HfO2 in Pca2_1, #29, oxygen vacancy (V_O), charge +1, spin 1/2, on the O site with 3 Hf at a mean 2.10 Å, about C1 symmetry, nucleus: O with 4 Hf at 2.09 to 2.34 Å, 4.49 Å from the atom with the most spin by HSE06 (remark: the electron may be partly the host's own) -> smallest-magnitude principal value of the ¹⁷O hyperfine tensor -9.22 MHz, ¹⁷O HFC principal value Aii (second largest in magnitude) -9.34 MHz, largest-magnitude principal value of the ¹⁷O hyperfine tensor -21.5 MHz, core-polarisation term of the isotropic ¹⁷O HFCC 2.72 MHz
reaction cyclo[CH(SiCl2)CHCHCHCH]* → cyclo[CH(SiCl)CHCHCHCH]* + Cl* on Si-terminated NiSi2(111) by rev-vdW-DF2 (remark: not checked against measurements) -> energy of reaction with all species adsorbed separately 0.15 eV
wurtzite AlN with Mg and Hf substituting for 12.5% and 12.5% of all cations, respectively, and successively filling neighboring (0001) planes, Al36Mg6Hf6N48 supercell, zero stress by r2SCAN+rVV10 -> average volume per cation 22.38 Å^3, c/a 1.613, mean wurtzite internal parameter u 0.3799
otherwise clean Si(001)-(2×1) with a Ge top layer, reaction BH* → B* + H* (decomposition of an adsorbed fragment; the group's H moves to a surface Ge atom that is three or more bonds from its site) bridging neighbouring atoms of two dimers in one row (Ge and Ge), surface cell area 2.36 nm² by r2SCAN+rVV10 (remark: a state with two lone dangling bonds may have a lower, spin-polarized form; its electronic state is in doubt; the reference surface relaxed to a lower form; the surface rearranged as it relaxed) -> zero-point vibrational energy (ZPVE) correction to the reaction energy -0.04 eV
amorphous In-Ga-Zn oxide (In:Ga:Zn = 2:1:1), O atom (bonded to 3 In and 1 Zn at 1.93 to 2.51 Å), defect-free, quenched sample 1 by r²SCAN (remark: such values missed their lab check; a learned potential made the glass) -> C_Q(¹⁷O) -3.45 MHz, EFG asymmetry parameter η 0.53
Ge–H bond scission by HF2⁻(aq) in the SiGe model cluster GeH(SiH3)2–H, direct reaction in 1 M etchant without forming an adduct, 3 extra explicit solvent waters by LC-ωPBE-D3(BJ)/SMD//B3LYP-D4 (remark: this method missed its lab check) -> ΔGRC relative to isolated reactants (T = 25 °C) 25.2 kJ mol⁻¹, Gibbs energy of the transition state relative to the separated reactants (2 Ge-F bonds form, Ge-H breaks and H transfer, 25 °C) 142.5 kJ/mol, ΔGPC relative to isolated reactants (T = 25 °C) 34.0 kJ mol⁻¹
H at the Cu(111)/β-Si3N4(0001) coincidence interface, substituting for Cu 0.2 Å from the interface plane, towards the Si3N4, one solute atom per 0.50 nm², matched at 9:1 surface cells, rotated by 0°, Si3N4 strained by -0.3% and -0.3% by r²SCAN (remark: not checked against measurements; an idealized interface, with no sites tried inside the Si3N4; the solute relaxes over 1 Å off that site) -> segregation energy with respect to the interstitial solute in bulk Cu (negative if bound) -0.33 eV
a free-standing (111) film of 3 cation layers cut from polar orthorhombic (Pca21) Hf0.5Zr0.5O2, polar axis c, Hf and Zr in alternate planes, in-plane lattice relaxed, with areas as cut, bare by one-shot HSE06 on r2SCAN+rVV10 orbitals and geometries (remark: not checked against measurements; includes the effect of the field from its faces' net charge) -> slab energy in excess of the bulk crystal divided by the total area of both surfaces 1.168 J/m2, relative energy ΔE referenced to monoclinic P21/c bulk 617.5 meV per cation
Ru located at the Σ5 (001) twist grain boundary of fcc Rh, solute concentration at the boundary of 1 atom/0.72 nm² by RPBE (remark: the same calculation in r2SCAN missed its lab check) -> impurity segregation energy from substitutional solution in bulk rhodium, energetically most favourable site (negative if bound) -0.07 eV
reaction CH* → C* + H* on Al/Sc-terminated Al3Sc(111) precovered with 13.8 Al per nm², 1.16 nm² surface supercell by r2SCAN+rVV10//rev-vdW-DF2 (remark: not checked against measurements) -> energy of reaction with all species adsorbed separately 0.78 eV
charge-compensated Y/Sc co-doped polar orthorhombic Hf0.5Zr0.5O2 (Pca2_1) with Y on 3.12% and Sc on 3.12% of cation sites and vacancies on 1.56% of O sites, cell relaxed to zero stress, single Hf15Zr15YScO63 SQS, all units switched together through Pbcm, oxygen penetrating the cation planes by HSE06 on r2SCAN+rVV10 geometries (remark: not checked against measurements) -> energy barrier for polarization reversal 178.3 meV per formula unit
wurtzite ZnO in P6_3mc, #186, vacancy-vacancy pair (V_O–V_Zn), charge +1, spin 1/2, about C1 symmetry, nucleus: Zn with 4 O at 1.93 to 2.00 Å, 2.0 Å from the atom with the most spin, the lower in isotropic coupling's size of 2 such by HSE06 (remark: the isotropic part lacks core polarization) -> zinc-67 hyperfine interaction along the principal axis of weakest coupling -15.3 MHz, zinc-67 hyperfine interaction along the principal axis of intermediate coupling strength -16.8 MHz, largest-magnitude principal value of the ⁶⁷Zn hyperfine tensor -21.0 MHz
α-cristobalite SiO2(101) with 4.9 NH2 per nm², reaction aniline → NHPh* + H* (by N-H scission, opening one of the surface's Si-O bonds), 1.63 nm² cell by optB88-vdW//r2SCAN+rVV10 (remark: r2SCAN+rVV10 missed its lab check on barriers; the slab has a lower form; the surface is metastable, as it has a lower form) -> ETS − EIS, with the adsorbed state as initial state (IS) 2.20 eV, ETS relative to the separated reactants 1.38 eV
α-GaN, tungsten in an interstitial position (W_i), M_tot = 1 μ_B at q = +5, M_tot = 0 μ_B at q = +4 by r2SCAN + one-dimensional multiphonon theory with HSE06 coupling (remark: an unsure charge correction; one charge would lose its carrier to a band; other routes probably dominate; such values missed their lab check badly, and real capture can be far faster) -> σn (direct multiphonon, 300 K, q = +5) 2e-24 cm²
the gas-phase dissociative ionization e⁻ + Zr(SH)4 → Zr(SH)3⁺ + SH + 2 e⁻ by r2SCAN-D4//ωB97X-D3(BJ) (remark: not checked against measurements) -> thermochemical reaction threshold ΔE(0 K) 10.72 eV
clean Ru(0001), C atom (in C3H9Si; bonded to 3 H and Si) of reacted SiMe3Cl (split into C3H9Si (on Ru) and Cl (on Ru)), areal coverage of 0.99 per square nanometer by RPBE ΔSCF on r2SCAN+rVV10 geometries (remark: not checked against measurements; other products may be lower) -> ΔBE(C 1s) vs. C bonded to 3 H and Si in Me3SiCl(g) after adding Φ of the adsorbate-free surface -1.65 eV
the reaction CH2CH* → CH2* + CH* on Co(0001) by optB88-vdW//rev-vdW-DF2 (remark: not checked against measurements) -> energy of reaction with all species adsorbed separately 0.11 eV
Zr4CuP in P4/mcc, r2SCAN structure by LAK + Boltzmann transport with a constant relaxation time (remark: the same calculation in r2SCAN missed its lab check on Hall coefficients for a constant mean free path) -> ordinary RH (B ∥ a, B → 0, 295 K) 0.665 ×10⁻¹⁰ m³/C, normal Hall coefficient at 295 K in a weak magnetic field parallel to c (negative for n-type conduction) 0.782 ×10⁻¹⁰ m³/C, direction-averaged initial slope dρ_H/dB of the ordinary Hall resistivity at 295 K (negative if electron-like) 0.704 ×10⁻¹⁰ m³/C
NH2 on NiAl(110) with mixed Al/Ni termination, 0.94 nm² surface supercell by RPBE//rev-vdW-DF2 (remark: not checked against measurements; the surface itself rearranges) -> adlayer formation energy per adsorbate at 10.7/nm², with gaseous NH3 and H2 as reference states 0.24 eV, adlayer formation energy per adsorbate at 12.8/nm², with gaseous NH3 and H2 as reference states 0.36 eV
NiCl2(10-14) with one added NiCl2 unit, reaction Ni* + 2 Cl* + 2 PMe3(g) → NiCl2(PMe3)2(g) at the added Ni atom (originally bonded to 4 Cl), 1.44 nm² cell by RPBE//r2SCAN+rVV10 (remark: not checked against measurements; another spin state is close in energy; its electronic state is in doubt) -> overall energy of reaction per atom etched -2.20 eV
protolytic equilibrium [Ge(C2H3O2)(OH)3(H2O)] ⇌ [Ge(C2H3O2)(OH)4]⁻ + H⁺ in aqueous medium, ligand, in any protonation state: acetate by ωB97M-V/SMD//B3LYP-D4 with no outer waters and a literature proton hydration energy (remark: this method missed its lab check; the method's mean absolute error on like measurements is 4.1 log units) -> −log Ka at 25 °C -0.1, ΔrG⦵(25 °C) -0.7 kJ mol⁻¹
second TS on the Si-N cleavage pathway for the reaction between HF2⁻ and the silicon nitride model cluster SiF3-NHSi(OH)3 (solvent: water), 3 further explicit waters, etchant at 1 mol/L, associative path; at this point: H transfer by B3LYP-D4/C-PCM -> Si–N_LG distance (LG: leaving group) 1.791 Å, magnitude of the imaginary vibrational frequency 996 cm^-1
C40 MoSi2, aluminum in an interstitial position (Al_i) by DD-RSH-CAM (remark: the guest may have taken a host atom's site) -> shortest Al–Si bond length, q = +3 2.44 Å, shortest Al–Si bond length, q = +2 2.44 Å, shortest Al–Si bond length, q = +1 2.43 Å
GaEt3 adsorbed on Si(100)-(2×1), with one NH2 and one H on each dimer, and every NH2 on the same side of the row, coverage 0.85 per nm², intact by rev-vdW-DF2//r2SCAN+rVV10 (remark: not checked against measurements) -> binding energy to the surface (negative if bound) -0.98 eV